First-principles data

Mg2SiO4 [Fd-3m], temperature: 300, mass of: Mg, mass: 51.0 / Boltzmann equation in PET-OMat, on a structure that the potential relaxed and DFT didn't, with Mg's mass set to 51 / mean phonon thermal conductivity at 300 K from ML-potential Boltzmann transport with mass substitution on one element: 20.74 W/m-K / lattice thermal conductivity along the most conductive direction at 300 K from the Boltzmann transport equation (machine-learned potential, atomic mass of one element changed): 20.74 W/m-K / smallest principal value of the MLIP-based BTE lattice thermal conductivity tensor at 300 K with the mass of one element artificially altered: 20.74 W/m-K / κ_L,max/κ_L,min at 300 K with the mass of one element altered (MLIP, BTE): 1.00 / MLIP-BTE mean phonon thermal conductivity κ_ph at 300 K with no isotopic disorder and the atomic mass of one element replaced: 21.57 W/m-K / mean relative phonon linewidth at 300 K (BTE, machine-learning potential, one element's mass changed): 1.17 %
MgTe [F4̄3m, cubic], temperature: 300, mass of: Mg, mass: 112.4 / Boltzmann equation in PET-MAD, on a structure that the potential relaxed and DFT didn't, with Mg's mass set to 112.4 / mean phonon thermal conductivity at 300 K from ML-potential Boltzmann transport with mass substitution on one element: 9.57 W/m-K / lattice thermal conductivity along the most conductive direction at 300 K from the Boltzmann transport equation (machine-learned potential, atomic mass of one element changed): 9.57 W/m-K / smallest principal value of the MLIP-based BTE lattice thermal conductivity tensor at 300 K with the mass of one element artificially altered: 9.57 W/m-K / κ_L,max/κ_L,min at 300 K with the mass of one element altered (MLIP, BTE): 1.00 / MLIP-BTE mean phonon thermal conductivity κ_ph at 300 K with no isotopic disorder and the atomic mass of one element replaced: 10.03 W/m-K / mean relative phonon linewidth at 300 K (BTE, machine-learning potential, one element's mass changed): 1.20 %
Zn₂PN₃ [Cmc2₁, orthorhombic], temperature: 300, mass of: Zn, mass: 24.3 / Boltzmann equation in PET-MAD, on a structure that the potential relaxed and DFT didn't, with Zn's mass set to 24.3 / mean phonon thermal conductivity at 300 K from ML-potential Boltzmann transport with mass substitution on one element: 42.71 W/m-K / lattice thermal conductivity along the most conductive direction at 300 K from the Boltzmann transport equation (machine-learned potential, atomic mass of one element changed): 47.19 W/m-K / smallest principal value of the MLIP-based BTE lattice thermal conductivity tensor at 300 K with the mass of one element artificially altered: 39.04 W/m-K / κ_L,max/κ_L,min at 300 K with the mass of one element altered (MLIP, BTE): 1.21 / MLIP-BTE mean phonon thermal conductivity κ_ph at 300 K with no isotopic disorder and the atomic mass of one element replaced: 43.70 W/m-K / mean relative phonon linewidth at 300 K (BTE, machine-learning potential, one element's mass changed): 0.77 %
MgIn₂O₄ [Imma, orthorhombic], temperature: 300, mass of: In, mass: 96.0 / Boltzmann equation in PET-MAD, on a structure that the potential relaxed and DFT didn't, with In's mass set to 96 / mean phonon thermal conductivity at 300 K from ML-potential Boltzmann transport with mass substitution on one element: 19.00 W/m-K / lattice thermal conductivity along the most conductive direction at 300 K from the Boltzmann transport equation (machine-learned potential, atomic mass of one element changed): 21.61 W/m-K / smallest principal value of the MLIP-based BTE lattice thermal conductivity tensor at 300 K with the mass of one element artificially altered: 16.89 W/m-K / κ_L,max/κ_L,min at 300 K with the mass of one element altered (MLIP, BTE): 1.28 / MLIP-BTE mean phonon thermal conductivity κ_ph at 300 K with no isotopic disorder and the atomic mass of one element replaced: 19.11 W/m-K / mean relative phonon linewidth at 300 K (BTE, machine-learning potential, one element's mass changed): 1.23 %
PtSn₂O₆ [P4₂/mnm, tetragonal], temperature: 300, mass of: Pt, mass: 96.0 / Boltzmann equation in PET-MAD, on a structure that the potential relaxed and DFT didn't, with Pt's mass set to 96 / mean phonon thermal conductivity at 300 K from ML-potential Boltzmann transport with mass substitution on one element: 22.88 W/m-K / lattice thermal conductivity along the most conductive direction at 300 K from the Boltzmann transport equation (machine-learned potential, atomic mass of one element changed): 23.34 W/m-K / smallest principal value of the MLIP-based BTE lattice thermal conductivity tensor at 300 K with the mass of one element artificially altered: 22.65 W/m-K / κ_L,max/κ_L,min at 300 K with the mass of one element altered (MLIP, BTE): 1.03 / MLIP-BTE mean phonon thermal conductivity κ_ph at 300 K with no isotopic disorder and the atomic mass of one element replaced: 23.67 W/m-K / mean relative phonon linewidth at 300 K (BTE, machine-learning potential, one element's mass changed): 0.74 %
GeSb₂Te₄ [R3̄m, rhombohedral], temperature: 300, grain: 20, mass of: Ge, mass: 24.3 / Boltzmann equation in PET-MAD, on a structure that the potential relaxed and DFT didn't, with Ge's mass set to 24.3 / mean phonon thermal conductivity at 300 K from ML-potential Boltzmann transport with mass substitution on one element: 1.30 W/m-K / lattice thermal conductivity along the most conductive direction at 300 K from the Boltzmann transport equation (machine-learned potential, atomic mass of one element changed): 1.73 W/m-K / MLIP-BTE mean phonon thermal conductivity κ_ph at 300 K with no isotopic disorder and the atomic mass of one element replaced: 1.30 W/m-K / mean relative phonon linewidth at 300 K (BTE, machine-learning potential, one element's mass changed): 5.50 % / off-diagonal share of the phonon thermal conductivity at 300 K (BTE, machine-learned force field, mass of one atomic species changed): 19.55 % / four-phonon scattering fraction for heat-carrying phonons at 300 K (BTE, MLIP, one element's mass changed): 9.9 %
YSnSbO₆ [P2₁/c, monoclinic], temperature: 300, mass of: Sn, mass: 47.9 / Boltzmann equation in PET-MAD, on a structure that the potential relaxed and DFT didn't, with Sn's mass set to 47.9 / mean phonon thermal conductivity at 300 K from ML-potential Boltzmann transport with mass substitution on one element: 6.06 W/m-K / lattice thermal conductivity along the most conductive direction at 300 K from the Boltzmann transport equation (machine-learned potential, atomic mass of one element changed): 6.39 W/m-K / smallest principal value of the MLIP-based BTE lattice thermal conductivity tensor at 300 K with the mass of one element artificially altered: 5.71 W/m-K / κ_L,max/κ_L,min at 300 K with the mass of one element altered (MLIP, BTE): 1.12 / MLIP-BTE mean phonon thermal conductivity κ_ph at 300 K with no isotopic disorder and the atomic mass of one element replaced: 6.08 W/m-K / mean relative phonon linewidth at 300 K (BTE, machine-learning potential, one element's mass changed): 1.21 %
La6WO12 [R-3], temperature: 300, mass of: W, mass: 92.9 / Boltzmann equation in PET-MAD, on a structure that the potential relaxed and DFT didn't, with W's mass set to 92.9 / mean phonon thermal conductivity at 300 K from ML-potential Boltzmann transport with mass substitution on one element: 2.71 W/m-K / lattice thermal conductivity along the most conductive direction at 300 K from the Boltzmann transport equation (machine-learned potential, atomic mass of one element changed): 3.14 W/m-K / smallest principal value of the MLIP-based BTE lattice thermal conductivity tensor at 300 K with the mass of one element artificially altered: 2.50 W/m-K / κ_L,max/κ_L,min at 300 K with the mass of one element altered (MLIP, BTE): 1.25 / MLIP-BTE mean phonon thermal conductivity κ_ph at 300 K with no isotopic disorder and the atomic mass of one element replaced: 2.71 W/m-K / mean relative phonon linewidth at 300 K (BTE, machine-learning potential, one element's mass changed): 3.40 %
MgSb2O6 [P42/mnm], temperature: 300, mass of: Sb, mass: 180.9 / Boltzmann equation in PET-MAD, on a structure that the potential relaxed and DFT didn't, with Sb's mass set to 180.9 / mean phonon thermal conductivity at 300 K from ML-potential Boltzmann transport with mass substitution on one element: 26.55 W/m-K / lattice thermal conductivity along the most conductive direction at 300 K from the Boltzmann transport equation (machine-learned potential, atomic mass of one element changed): 28.33 W/m-K / smallest principal value of the MLIP-based BTE lattice thermal conductivity tensor at 300 K with the mass of one element artificially altered: 25.66 W/m-K / κ_L,max/κ_L,min at 300 K with the mass of one element altered (MLIP, BTE): 1.10 / MLIP-BTE mean phonon thermal conductivity κ_ph at 300 K with no isotopic disorder and the atomic mass of one element replaced: 26.96 W/m-K / mean relative phonon linewidth at 300 K (BTE, machine-learning potential, one element's mass changed): 0.81 %
NaPN2 [I-42d], temperature: 300, mass of: Na, mass: 6.9 / Boltzmann equation in PET-MAD, on a structure that the potential relaxed and DFT didn't, with Na's mass set to 6.9 / mean phonon thermal conductivity at 300 K from ML-potential Boltzmann transport with mass substitution on one element: 22.83 W/m-K / lattice thermal conductivity along the most conductive direction at 300 K from the Boltzmann transport equation (machine-learned potential, atomic mass of one element changed): 25.37 W/m-K / smallest principal value of the MLIP-based BTE lattice thermal conductivity tensor at 300 K with the mass of one element artificially altered: 17.74 W/m-K / κ_L,max/κ_L,min at 300 K with the mass of one element altered (MLIP, BTE): 1.43 / MLIP-BTE mean phonon thermal conductivity κ_ph at 300 K with no isotopic disorder and the atomic mass of one element replaced: 22.84 W/m-K / mean relative phonon linewidth at 300 K (BTE, machine-learning potential, one element's mass changed): 1.05 %
LiMnVO₄ [Cmcm, orthorhombic], temperature: 300, mass of: Li, mass: 63.5 / Boltzmann equation in PET-OMat, on a structure that the potential relaxed and DFT didn't, with Li's mass set to 63.5 / mean phonon thermal conductivity at 300 K from ML-potential Boltzmann transport with mass substitution on one element: 2.71 W/m-K / lattice thermal conductivity along the most conductive direction at 300 K from the Boltzmann transport equation (machine-learned potential, atomic mass of one element changed): 3.14 W/m-K / smallest principal value of the MLIP-based BTE lattice thermal conductivity tensor at 300 K with the mass of one element artificially altered: 2.07 W/m-K / κ_L,max/κ_L,min at 300 K with the mass of one element altered (MLIP, BTE): 1.52 / MLIP-BTE mean phonon thermal conductivity κ_ph at 300 K with no isotopic disorder and the atomic mass of one element replaced: 2.75 W/m-K / mean relative phonon linewidth at 300 K (BTE, machine-learning potential, one element's mass changed): 5.42 %
GaPO₄ [Cmcm, orthorhombic], temperature: 300, mass of: Ga, mass: 50.9 / Boltzmann equation in PET-MAD, on a structure that the potential relaxed and DFT didn't, with Ga's mass set to 50.9 / mean phonon thermal conductivity at 300 K from ML-potential Boltzmann transport with mass substitution on one element: 8.61 W/m-K / lattice thermal conductivity along the most conductive direction at 300 K from the Boltzmann transport equation (machine-learned potential, atomic mass of one element changed): 10.33 W/m-K / smallest principal value of the MLIP-based BTE lattice thermal conductivity tensor at 300 K with the mass of one element artificially altered: 6.09 W/m-K / κ_L,max/κ_L,min at 300 K with the mass of one element altered (MLIP, BTE): 1.70 / MLIP-BTE mean phonon thermal conductivity κ_ph at 300 K with no isotopic disorder and the atomic mass of one element replaced: 8.64 W/m-K / mean relative phonon linewidth at 300 K (BTE, machine-learning potential, one element's mass changed): 2.26 %
LaAlSe3 [Pnma], temperature: 300, grain: 10, mass of: Al, mass: 102.9 / Boltzmann equation in PET-MAD, on a structure that the potential relaxed and DFT didn't, with Al's mass set to 102.9 / mean phonon thermal conductivity at 300 K from ML-potential Boltzmann transport with mass substitution on one element: 1.48 W/m-K / lattice thermal conductivity along the most conductive direction at 300 K from the Boltzmann transport equation (machine-learned potential, atomic mass of one element changed): 1.73 W/m-K / smallest principal value of the MLIP-based BTE lattice thermal conductivity tensor at 300 K with the mass of one element artificially altered: 1.32 W/m-K / κ_L,max/κ_L,min at 300 K with the mass of one element altered (MLIP, BTE): 1.31 / MLIP-BTE mean phonon thermal conductivity κ_ph at 300 K with no isotopic disorder and the atomic mass of one element replaced: 1.49 W/m-K / mean relative phonon linewidth at 300 K (BTE, machine-learning potential, one element's mass changed): 2.55 %
BaSn₂P₂ [R3̄m, rhombohedral], temperature: 300, mass of: P, mass: 75.0 / Boltzmann equation in PET-MAD, on a structure that the potential relaxed and DFT didn't, with P's mass set to 75 / mean phonon thermal conductivity at 300 K from ML-potential Boltzmann transport with mass substitution on one element: 3.42 W/m-K / lattice thermal conductivity along the most conductive direction at 300 K from the Boltzmann transport equation (machine-learned potential, atomic mass of one element changed): 4.10 W/m-K / smallest principal value of the MLIP-based BTE lattice thermal conductivity tensor at 300 K with the mass of one element artificially altered: 2.06 W/m-K / κ_L,max/κ_L,min at 300 K with the mass of one element altered (MLIP, BTE): 1.99 / MLIP-BTE mean phonon thermal conductivity κ_ph at 300 K with no isotopic disorder and the atomic mass of one element replaced: 3.46 W/m-K / mean relative phonon linewidth at 300 K (BTE, machine-learning potential, one element's mass changed): 1.29 %
Mg2TiO4 [Fd-3m], temperature: 300, mass of: Mg, mass: 50.9 / Boltzmann equation in PET-OMat, on a structure that the potential relaxed and DFT didn't, with Mg's mass set to 50.9 / mean phonon thermal conductivity at 300 K from ML-potential Boltzmann transport with mass substitution on one element: 16.66 W/m-K / lattice thermal conductivity along the most conductive direction at 300 K from the Boltzmann transport equation (machine-learned potential, atomic mass of one element changed): 16.66 W/m-K / smallest principal value of the MLIP-based BTE lattice thermal conductivity tensor at 300 K with the mass of one element artificially altered: 16.66 W/m-K / κ_L,max/κ_L,min at 300 K with the mass of one element altered (MLIP, BTE): 1.00 / MLIP-BTE mean phonon thermal conductivity κ_ph at 300 K with no isotopic disorder and the atomic mass of one element replaced: 17.03 W/m-K / mean relative phonon linewidth at 300 K (BTE, machine-learning potential, one element's mass changed): 1.55 %